DFT results

With HSE06, we obtain for a substitutional F dopant (F_{C}) in C (Fd-3m, No. 227) (charge +2, spin 1/2, about C3v symmetry, nucleus: C with 1 F at 1.46 Å and 3 C at 1.51 Å, 2.93 Å from the atom with the most spin) an A(¹³C) principal value (smallest in magnitude) of 2.22 MHz, a middle principal component of the carbon-13 HFC tensor (ordered by magnitude) of 2.22 MHz, a ¹³C hyperfine tensor eigenvalue with the largest absolute value of 19.0 MHz and a core contribution to A_iso(¹³C) of -6.33 MHz.
With HSE06, we obtain for an As–C defect pair (As_{Si}–C_{i}) in diamond cubic Si (charge 0, spin 1/2, about Cs symmetry, nucleus: C with 2 Si at 1.85 to 1.86 Å and 1 As at 1.90 Å, part of the defect and with the most spin) (remark: sensitive to the k-mesh) an A(¹³C) principal value (smallest in magnitude) of 18.3 MHz, a middle principal component of the carbon-13 HFC tensor (ordered by magnitude) of 19.6 MHz, a ¹³C hyperfine tensor eigenvalue with the largest absolute value of 184 MHz and a core contribution to A_iso(¹³C) of -65.7 MHz.
Calculations on an Al–C defect pair (Al_{Si}–C_{i}) in 4H-CSi (4H polytype, charge 0, spin 1/2, on the quasi-cubic site of Si, about Cs symmetry, nucleus: C with 1 C at 1.28 Å, 2 Si at 1.80 to 1.98 Å and 1 Al at 2.17 Å, part of the defect and with the most spin, mean of 2 alike) with HSE06 yield an A(¹³C) principal value (smallest in magnitude) of 60.5 MHz, a middle principal component of the carbon-13 HFC tensor (ordered by magnitude) of 61.3 MHz, a ¹³C hyperfine tensor eigenvalue with the largest absolute value of 147 MHz and a core contribution to A_iso(¹³C) of -29.0 MHz.